Calculated properties

Formula, Symmetry, System, Functional, Mean density of states in a window of roughly ±0.4 eV centred on EF [states/eV per atom]
Y₃ZrAs₄, "Cmmm, No. 65", "Ge at the As position (next to 4 Y and 2 Zr), 1-in-16 replacement", r2SCAN+D3(BJ)+SOC, 0.216
LaNi₆Si₄, "P6̄m2, No. 187", "neutral H interstitial, 33-site supercell", r²SCAN, 0.529
Mg3Rh3Ge, R-3m, "Zn substituting for Mg, 1 in 12", optB88-vdW, 0.230
Ni₃Cu₂Al, "P3̄, No. 147", -, PBEsol, 0.910